Calculated properties

We ran PBE on the Li₂VO₃ (010) surface (space group Cc, No. 9) (8.5 Å film) and found that its mean distance to the nearest neighbour is 1.830 Å, its distance between the film's outermost nuclei is 9.225 Å and its shortest distance between two atoms is 1.630 Å.
We ran PBE on the ordered Ta₀.₅Nb₀.₅As₀.₅P₀.₅ (100) surface (space group Imm2, No. 44) (10.2 Å film) and found that its mean distance to the nearest neighbour is 2.507 Å, its distance between the film's outermost nuclei is 8.835 Å and its shortest distance between two atoms is 2.375 Å.